DFT results

stannite copper cadmium tin sulfide (space group I-42m), under 3 GPa; PBEsol (remark: without LO-TO splitting); highest zone-center phonon: 357 cm-1
Au2Ba (space group P6/mmm); RPA@r²SCAN; formation energy: -0.72 eV/atom
ordered Zr0.5Ti0.5Zn2 (space group Pmmm); PBEsol; volume: 15.6 Å³/atom
GaTi3C (space group Cmcm); PBEsol; formation energy: -0.74 eV/atom